{"compound": "amorphous In-Ga-Zn oxide (In:Ga:Zn = 2:1:3)", "system": "O atom (of a hydroxyl; neighbours Ga at 1.90 Å (which has 4 O), In at 2.61 Å (6 O); H at 0.984 Å; 0.98 Å from the defect) at interstitial H (charge +1; as a hydroxyl; nearest metals Ga at 2.4 Å, In at 2.6 Å, In at 2.7 Å, In at 2.8 Å and In at 3.1 Å), 1 eV broadening, energy scale calibrated to ZnO's measured peak", "method": "r2SCAN with half a core hole", "remark": "not checked against measurements; a learned potential made the glass", "X-ray absorption cross-section σ at O K-edge peak 1 of 2 [Mb]": 1.60, "O K-edge absorption cross section at the 2nd of 2 peaks [Mb]": 0.43}
{"compound": "amorphous InGaZnO4 of low density (5.24 g/cm³)", "system": "mean spectrum of 8 random O atoms, defect-free, quenched sample 8, 1 eV broadening, energy scale calibrated to ZnO's measured peak", "method": "LAK with a full core hole on r2SCAN geometries", "remark": "not checked against measurements; a learned potential made the glass", "X-ray absorption cross-section σ at O K-edge peak 1 of 2 [Mb]": 0.92, "O K-edge absorption cross section at the 2nd of 2 peaks [Mb]": 0.79}
{"compound": "amorphous gallium-zinc oxide (2:1 Ga:Zn)", "system": "O atom (neighbours Ga at 1.80 Å (which has 4 O), Ga at 1.90 Å (6 O), Zn at 1.99 Å (4 O)), quenched sample no. 2, free of defects, convolved with a 1 eV broadening function, energies calibrated on the observed peak of ZnO", "method": "LAK with a full core hole on r2SCAN geometries", "remark": "not checked against measurements; a learned potential made the glass", "X-ray absorption cross-section σ at O K-edge peak 1 of 2 [Mb]": 1.27, "O K-edge absorption cross section at the 2nd of 2 peaks [Mb]": 0.74}
{"compound": "a-InGaZnO (In:Ga:Zn = 1:3:2)", "system": "O atom (neighbours Ga at 1.93 Å (which has 5 O), Ga at 1.99 Å (5 O), Ga at 2.03 Å (4 O), In at 2.28 Å (5 O); 2.35 Å from the defect) at an O vacancy (charge 0; the missing O was bonded to 1 In and 2 Ga; nearest metals Ga at 1.6 Å, Ga at 1.8 Å, In at 2.5 Å, Ga at 3.0 Å and Zn at 3.2 Å), spectral broadening 1 eV, measured ZnO peak used as the energy calibration standard", "method": "r2SCAN with a full core hole", "remark": "not checked against measurements; a learned potential made the glass", "X-ray absorption cross-section σ at O K-edge peak 1 of 2 [Mb]": 1.18, "O K-edge absorption cross section at the 2nd of 2 peaks [Mb]": 0.72}
{"compound": "a-InGaZnO (In:Ga:Zn = 2:3:1)", "system": "O atom (of a hydroxyl; neighbours In at 2.19 Å (which has 6 O), In at 2.20 Å (6 O), In at 2.32 Å (5 O); H at 1.005 Å; 1.01 Å from the defect) at interstitial H (charge +1; as a hydroxyl; nearest metals Ga at 2.6 Å, Zn at 2.6 Å, In at 2.7 Å, In at 2.7 Å and In at 2.7 Å), spectral broadening 1 eV, measured ZnO peak used as the energy calibration standard", "method": "LAK with a full core hole on r2SCAN geometries", "remark": "not checked against measurements; a learned potential made the glass; the structure isn't a minimum in HSE06; includes a lasting rearrangement of the glass", "X-ray absorption cross-section σ at O K-edge peak 1 of 3 [Mb]": 0.64, "O K-edge absorption cross section at the 2nd of 3 peaks [Mb]": 1.45, "O K-edge NEXAFS cross section at the 3rd of 3 maxima [Mb]": 0.36}
{"compound": "amorphous indium-zinc oxide (1:5 In:Zn)", "system": "O atom (neighbours Zn at 1.96 Å (which has 4 O), Zn at 1.97 Å (4 O), Zn at 2.08 Å (4 O), Zn at 2.18 Å (3 O); 2.72 Å from the defect) at an O vacancy (charge 0; the missing O was bonded to 4 Zn; nearest metals Zn at 1.4 Å, Zn at 1.7 Å, Zn at 2.1 Å, Zn at 2.5 Å and Zn at 3.6 Å), spectral broadening 1 eV, measured ZnO peak used as the energy calibration standard", "method": "LAK with a full core hole on r2SCAN geometries", "remark": "not checked against measurements; a learned potential made the glass", "X-ray absorption cross-section σ at O K-edge peak 1 of 2 [Mb]": 1.18, "O K-edge absorption cross section at the 2nd of 2 peaks [Mb]": 0.50}
{"compound": "a-InGaZnO (In:Ga:Zn = 1:3:6)", "system": "O atom (of a hydroxyl; neighbours Zn at 2.05 Å (which has 4 O), Zn at 2.06 Å (4 O), Zn at 2.09 Å (4 O); H at 1.005 Å; 1.0 Å from the defect) at interstitial H (charge +1; as a hydroxyl; nearest metals Zn at 2.3 Å, Zn at 2.4 Å, Zn at 2.8 Å, Zn at 2.9 Å and In at 2.9 Å), spectral broadening 1 eV, measured ZnO peak used as the energy calibration standard", "method": "LAK with a full core hole on r2SCAN geometries", "remark": "not checked against measurements; a learned potential made the glass", "X-ray absorption cross-section σ at O K-edge peak 1 of 3 [Mb]": 1.17, "O K-edge absorption cross section at the 2nd of 3 peaks [Mb]": 1.60, "O K-edge NEXAFS cross section at the 3rd of 3 maxima [Mb]": 0.44}
{"compound": "amorphous gallium-zinc oxide (1:1 Ga:Zn)", "system": "O atom (of a hydroxyl; neighbours Zn at 1.92 Å (which has 4 O), Zn at 2.11 Å (4 O), Zn at 2.21 Å (4 O); H at 0.976 Å; 0.98 Å from the defect) at interstitial H (charge +1; as a hydroxyl; nearest metals Zn at 2.4 Å, Zn at 2.4 Å, Zn at 2.4 Å, Zn at 2.7 Å and Ga at 2.7 Å), spectral broadening 1 eV, measured ZnO peak used as the energy calibration standard", "method": "r2SCAN with a full core hole", "remark": "not checked against measurements; a learned potential made the glass", "X-ray absorption cross-section σ at O K-edge peak 1 of 2 [Mb]": 1.55, "O K-edge absorption cross section at the 2nd of 2 peaks [Mb]": 0.95}
{"compound": "amorphous indium-zinc oxide (5:1 In:Zn)", "system": "O atom (neighbours Zn at 1.91 Å (which has 4 O), In at 2.11 Å (6 O), In at 2.15 Å (6 O)), defect-free, quenched sample 5, rearranged to a lower-energy structure, broadened by 1 eV, energy axis aligned to the experimental ZnO peak", "method": "r2SCAN with half a core hole", "remark": "not checked against measurements; a learned potential made the glass", "X-ray absorption cross-section σ at O K-edge peak 1 of 3 [Mb]": 0.99, "O K-edge absorption cross section at the 2nd of 3 peaks [Mb]": 1.13, "O K-edge NEXAFS cross section at the 3rd of 3 maxima [Mb]": 0.38}
{"compound": "a-InGaZnO (In:Ga:Zn = 3:1:2)", "system": "O atom (neighbours Zn at 1.90 Å (which has 4 O), In at 2.05 Å (5 O), In at 2.08 Å (6 O)), quenched sample no. 7, free of defects, convolved with a 1 eV broadening function, energies calibrated on the observed peak of ZnO", "method": "LAK with a full core hole on r2SCAN geometries", "remark": "not checked against measurements; a learned potential made the glass", "X-ray absorption cross-section σ at O K-edge peak 1 of 2 [Mb]": 0.81, "O K-edge absorption cross section at the 2nd of 2 peaks [Mb]": 0.39}
{"compound": "amorphous indium-zinc oxide (1:3 In:Zn)", "system": "O atom (neighbours Zn at 1.94 Å (which has 4 O), Zn at 2.00 Å (3 O), Zn at 2.00 Å (4 O), Zn at 2.13 Å (4 O); 2.59 Å from the defect) at an O vacancy (charge 0; the missing O was bonded to 4 Zn; nearest metals Zn at 1.6 Å, Zn at 1.8 Å, Zn at 1.9 Å, Zn at 2.1 Å and Zn at 3.5 Å), spectral broadening 1 eV, measured ZnO peak used as the energy calibration standard", "method": "r2SCAN with a full core hole", "remark": "not checked against measurements; a learned potential made the glass", "X-ray absorption cross-section σ at O K-edge peak 1 of 2 [Mb]": 1.02, "O K-edge absorption cross section at the 2nd of 2 peaks [Mb]": 0.53}
{"compound": "amorphous-phase Ga2O3", "system": "O atom (neighbours Ga at 1.82 Å (which has 4 O), Ga at 1.83 Å (4 O), Ga at 2.18 Å (5 O); 2.43 Å from the defect) at an O vacancy (charge +2; the missing O was bonded to 3 Ga; nearest metals Ga at 1.9 Å, Ga at 2.1 Å, Ga at 2.4 Å, Ga at 3.5 Å and Ga at 3.5 Å), spectral broadening 1 eV, measured ZnO peak used as the energy calibration standard", "method": "r2SCAN with a full core hole", "remark": "not checked against measurements; a learned potential made the glass", "X-ray absorption cross-section σ at O K-edge peak 1 of 3 [Mb]": 1.17, "O K-edge absorption cross section at the 2nd of 3 peaks [Mb]": 0.81, "O K-edge NEXAFS cross section at the 3rd of 3 maxima [Mb]": 0.53}
{"compound": "amorphous indium-gallium oxide (2:1 In:Ga)", "system": "O atom (neighbours Ga at 1.86 Å (which has 4 O), In at 2.11 Å (5 O), In at 2.11 Å (6 O); 2.78 Å from the defect) at an O vacancy (charge +2; the missing O was bonded to 3 In and 1 Ga; nearest metals In at 2.4 Å, Ga at 2.5 Å, In at 2.5 Å, In at 2.6 Å and Ga at 3.3 Å), spectral broadening 1 eV, measured ZnO peak used as the energy calibration standard", "method": "LAK with a full core hole on r2SCAN geometries", "remark": "not checked against measurements; a learned potential made the glass; includes a lasting rearrangement of the glass", "X-ray absorption cross-section σ at O K-edge peak 1 of 4 [Mb]": 1.00, "O K-edge absorption cross section at the 2nd of 4 peaks [Mb]": 0.70, "O K-edge NEXAFS cross section at the 3rd of 4 maxima [Mb]": 0.79, "O K-edge NEXAFS peak height (absolute cross section, 4th of 4 peaks) [Mb]": 0.52}
{"compound": "amorphous indium-gallium oxide (1:5 In:Ga)", "system": "O atom (of a hydroxyl; neighbours Ga at 1.93 Å (which has 4 O), Ga at 2.03 Å (5 O), In at 2.46 Å (6 O); H at 0.997 Å; 1.0 Å from the defect) at interstitial H (charge +1; as a hydroxyl; nearest metals Ga at 2.5 Å, In at 2.6 Å, Ga at 2.6 Å, Ga at 2.7 Å and In at 2.8 Å), spectral broadening 1 eV, measured ZnO peak used as the energy calibration standard", "method": "r2SCAN with half a core hole", "remark": "not checked against measurements; a learned potential made the glass", "X-ray absorption cross-section σ at O K-edge peak 1 of 2 [Mb]": 0.87, "O K-edge absorption cross section at the 2nd of 2 peaks [Mb]": 1.39}
{"compound": "amorphous indium-zinc oxide (1:2 In:Zn)", "system": "O atom (neighbours Zn at 1.97 Å (which has 4 O), Zn at 1.98 Å (4 O), In at 2.10 Å (6 O), In at 2.27 Å (6 O)), quenched sample no. 5, free of defects, convolved with a 1 eV broadening function, energies calibrated on the observed peak of ZnO", "method": "r2SCAN with half a core hole", "remark": "not checked against measurements; a learned potential made the glass", "X-ray absorption cross-section σ at O K-edge peak 1 of 2 [Mb]": 0.95, "O K-edge absorption cross section at the 2nd of 2 peaks [Mb]": 1.07}
{"compound": "amorphous indium-zinc oxide (1:1 In:Zn)", "system": "O atom (neighbours Zn at 1.92 Å (which has 4 O), In at 2.10 Å (5 O), In at 2.25 Å (7 O)), quenched sample no. 7, free of defects, convolved with a 1 eV broadening function, energies calibrated on the observed peak of ZnO", "method": "r2SCAN with a full core hole", "remark": "not checked against measurements; a learned potential made the glass", "X-ray absorption cross-section σ at O K-edge peak 1 of 4 [Mb]": 1.03, "O K-edge absorption cross section at the 2nd of 4 peaks [Mb]": 0.64, "O K-edge NEXAFS cross section at the 3rd of 4 maxima [Mb]": 0.61, "O K-edge NEXAFS peak height (absolute cross section, 4th of 4 peaks) [Mb]": 0.46}